Calculated properties

| Formula | System | Theory | Remark | Net Mo growth per cycle (100 °C) [atoms/nm²] | Net Si growth per cycle (100 °C) [atoms/nm²] | Net Mo growth per cycle (400 °C) [atoms/nm²] | Net Si growth per cycle (400 °C) [atoms/nm²] |
|---|---|---|---|---|---|---|---|
| thermal MoSi2 ALD on Si-terminated hexagonal MoSi2(10-11) using a MoO2Cl2/SiH3CH3 pulse sequence | doses: 10 Pa for 2 s then 100 Pa for 10 s, with 5 s purges | a mean-field microkinetic model on rev-vdW-DF2 (worse than guessing on published processes) | this model missed its lab check; some by-products' volatility is assumed; saturation is unsure, as dense layers rebuild the surface; no growth of MoSi2, with solid SiO2 favoured; that may be false, as this functional puts deposition too far uphill | 0.0091 | 0.0096 | 0.00 | 0.00 |